* one In atom on a defect-free, freestanding hexagonal SiO2 bilayer, at the transition state for passing through: r2SCAN+rVV10 distance from the sheet's mid-plane 1.43 Å, Bader charge of In 0.15 e, Hirshfeld moment of In 0.61 μB, net spin moment 1 μB, shortest In-O distance 2.78 Å, shortest In-Si distance 3.10 Å
* Cr adatom on free-standing graphene with a divacancy having 4 edge C atoms substituted by N, where it lands: r2SCAN+rVV10 (remark: this method missed its lab check) distance from the sheet's mid-plane 0.00 Å
* one Na adatom on free-standing monolayer 1H-MoS2 with three vacant S columns around one ring, at the transition state for passing through: r2SCAN+rVV10 distance from the sheet's mid-plane 0.00 Å, Bader charge of Na 0.75 e, Hirshfeld moment of Na 0.00 μB, net spin moment 1 μB, shortest Na-Mo distance 2.38 Å, deformation energy of the sheet 1.96 eV
* one Bi atom on suspended single-layer 1T-PtS2 with a closest-spaced pair of V_S, one per face, where it lands: r2SCAN+rVV10 (remark: this method missed its lab check) distance from the sheet's mid-plane 1.86 Å
* single Ne atom on freestanding 1L h-BN with one V_B defect, in its physisorption well: r2SCAN+rVV10 distance from the sheet's mid-plane 2.73 Å, lateral distance from the defect's centre 0.86 Å, Bader charge of Ne -0.01 e, shortest distance from the guest Ne to the sheet's N 3.17 Å, shortest distance from the guest Ne to the sheet's B 3.32 Å, largest displacement of an atom of the sheet 0.06 Å
* one Au atom on free-standing pristine monolayer h-BN, at 2% biaxial tension, where it lands: r2SCAN+rVV10 (remark: this method missed its lab check) distance from the sheet's mid-plane 2.38 Å
* one Cr atom on free-standing single-layer 1H-MoS2 with a lone substitutional Re on one Mo position, at the transition state for passing through: r2SCAN+rVV10 (remark: the top is a crossing of two electronic states) distance from the sheet's mid-plane 0.05 Å, Bader charge of Cr 0.96 e, Hirshfeld moment of Cr 0.69 μB, net spin moment 1 μB, shortest Cr-Re distance 2.29 Å, shortest Cr-Mo distance 2.29 Å
* Ir adatom on free-standing 1L 1H-WS2 with a WS6 nanopore (one W and all six S bonded to it absent), where it lands: r2SCAN+rVV10 (remark: this method missed its lab check) distance from the sheet's mid-plane 0.01 Å
* one N atom on free-standing pristine hexagonal bilayer SiO2, where it lands: r2SCAN+rVV10 distance from the sheet's mid-plane 4.03 Å, Bader charge of N 0.00 e, magnetic moment in the PAW sphere of N 2.08 μB, shortest distance from the guest N to the sheet's O 3.19 Å, shortest distance from the guest N to the sheet's Si 3.83 Å, largest displacement of an atom of the sheet 0.01 Å
* one Ti atom on free-standing pristine monolayer GaSe, at its deepest site: r2SCAN+rVV10 (remark: a lower state that displaces an atom of the sheet isn't counted) distance from the sheet's mid-plane 0.00 Å, Bader charge of Ti 1.05 e, Hirshfeld moment of Ti 1.35 μB, net spin moment 2 μB, shortest Ti-Ga distance 2.51 Å, shortest Ti-Se distance 2.78 Å
* one Pt atom on free-standing monolayer 1H-MoS2 with Nb in place of one Mo, where it lands: r2SCAN+rVV10 (remark: this method missed its lab check) distance from the sheet's mid-plane 2.75 Å
* one bismuth atom on an unsupported 1H-WS2 monolayer with two neighbouring columns of sulfur removed, where it lands: r2SCAN+rVV10 (remark: this method missed its lab check) distance from the sheet's mid-plane 2.29 Å
* Ta adatom on a free-standing 1H-MoSe2 monolayer with a V_Se2 column vacancy (top and bottom Se of the same column missing), where it lands: r2SCAN+rVV10 (remark: this method missed its lab check) distance from the sheet's mid-plane 1.67 Å
* single Sn adatom on a free-standing pristine GaS monolayer, where it lands: r2SCAN+rVV10 (remark: this method missed its lab check) distance from the sheet's mid-plane 4.88 Å
* lone Hf atom on free-standing graphene with a N–O alternately co-doped double vacancy (4 rim atoms substituted), at its deepest site: r2SCAN+rVV10 distance from the sheet's mid-plane 0.27 Å, Bader charge of Hf 2.30 e, Hirshfeld moment of Hf 0.00 μB, net spin moment 0 μB, shortest Hf-O distance 1.95 Å, shortest Hf-N distance 2.08 Å
* Cs single atom on pristine 1T-phase HfS2 monolayer, free-standing, where it lands: r2SCAN+rVV10 (remark: this method missed its lab check) distance from the sheet's mid-plane 4.11 Å
* one Mo atom on free-standing pristine monolayer 1H-WSe2, at 2% biaxial tension, at the transition state for passing through: r2SCAN+rVV10 (remark: the top is a crossing of two electronic states) distance from the sheet's mid-plane 2.16 Å, Bader charge of Mo 0.67 e, Hirshfeld moment of Mo 2.29 μB, net spin moment 4 μB, shortest Mo-Se distance 2.37 Å, shortest Mo-W distance 2.44 Å
* single Mn atom on free-standing graphene with a V4 pore formed by removing a C atom together with its three nearest neighbours, 6 rim atoms each capped by one H, at the transition state for passing through: r2SCAN+rVV10 distance from the sheet's mid-plane 0.16 Å, Bader charge of Mn 0.89 e, Hirshfeld moment of Mn 3.24 μB, net spin moment 3 μB, shortest Mn-C distance 2.04 Å, deformation energy of the sheet 0.98 eV
* one titanium atom on free-standing monolayer 1H-MoS2 with one molybdenum vacancy, where it lands: r2SCAN+rVV10 (remark: this method missed its lab check) distance from the sheet's mid-plane 0.00 Å
* one Ag atom on free-standing pristine monolayer 1H-WSe2, at 2% biaxial tension, at the transition state for passing through: r2SCAN+rVV10 distance from the sheet's mid-plane 1.38 Å, Bader charge of Ag 0.20 e, Hirshfeld moment of Ag 0.01 μB, net spin moment 1 μB, shortest Ag-Se distance 2.37 Å, shortest Ag-W distance 2.62 Å
* one He atom on free-standing pristine monolayer InSe, in its well within the opening: r2SCAN+rVV10 distance from the sheet's mid-plane 0.01 Å, Bader charge of He -0.07 e, shortest distance from the guest He to the sheet's In 2.79 Å, widening of the opening (mean in-plane move of the nearest atoms away from the guest) 0.11 Å, largest displacement of an atom of the sheet 0.11 Å, net spin moment 0.00 μB
* Nb adatom on free-standing graphene with a divacancy having 4 edge C atoms substituted by O, at its deepest site: r2SCAN+rVV10 (remark: a lower state that displaces an atom of the sheet isn't counted) distance from the sheet's mid-plane 0.01 Å, Bader charge of Nb 2.07 e, Hirshfeld moment of Nb 0.57 μB, net spin moment 1 μB, shortest Nb-O distance 1.98 Å, shortest Nb-C distance 2.00 Å
* one bismuth atom on an unsupported 1H-WSe2 monolayer with two neighbouring columns of selenium removed, at the transition state for passing through: r2SCAN+rVV10 distance from the sheet's mid-plane 1.03 Å, Bader charge of Bi -0.12 e, Hirshfeld moment of Bi 0.03 μB, net spin moment 1 μB, shortest Bi-W distance 2.62 Å, deformation energy of the sheet 3.40 eV
* one In atom on free-standing monolayer 1H-MoS2 with one Mo vacancy, at its deepest site: r2SCAN+rVV10 distance from the sheet's mid-plane 0.00 Å, Bader charge of In 1.36 e, Hirshfeld moment of In 0.09 μB, net spin moment 3 μB, shortest In-S distance 2.57 Å, shortest In-Mo distance 3.28 Å
* one Ir atom on suspended single-layer 1T-TiS2 with a closest-spaced pair of V_S, one per face, where it lands: r2SCAN+rVV10 (remark: this method missed its lab check) distance from the sheet's mid-plane 1.07 Å
* one Ti atom on free-standing pristine monolayer h-BN, at 4% biaxial tension, where it lands: r2SCAN+rVV10 (remark: this method missed its lab check) distance from the sheet's mid-plane 1.96 Å
* Co adatom on free-standing graphene with a divacancy having 4 edge C atoms substituted by O, where it lands: r2SCAN+rVV10 (remark: this method missed its lab check) distance from the sheet's mid-plane 0.18 Å
* lone tungsten adatom on suspended monolayer graphene with a subnanometre pore of one missing C6 ring, its 6 rim atoms replaced by nitrogen, where it lands: r2SCAN+rVV10 (remark: this method missed its lab check) distance from the sheet's mid-plane 0.00 Å
* Y adatom on free-standing graphene with a divacancy having 4 edge C atoms substituted by O, at the transition state for passing through: r2SCAN+rVV10 distance from the sheet's mid-plane 0.66 Å, Bader charge of Y 2.10 e, Hirshfeld moment of Y 0.07 μB, net spin moment 1 μB, shortest Y-O distance 2.12 Å, shortest Y-C distance 2.39 Å
* Cu single atom on pristine 1H-phase WSe2 monolayer, free-standing, at the transition state for passing through: r2SCAN+rVV10 distance from the sheet's mid-plane 0.00 Å, Bader charge of Cu 0.09 e, Hirshfeld moment of Cu 0.12 μB, net spin moment 1 μB, shortest Cu-W distance 2.28 Å, shortest Cu-Se distance 2.50 Å
* lone Re atom on substrate-free pristine single-layer graphene, where it lands: r2SCAN+rVV10 (remark: this method missed its lab check) distance from the sheet's mid-plane 2.23 Å
* one Fe atom on free-standing pristine monolayer GaS, where it lands: r2SCAN+rVV10 (remark: this method missed its lab check) distance from the sheet's mid-plane 3.90 Å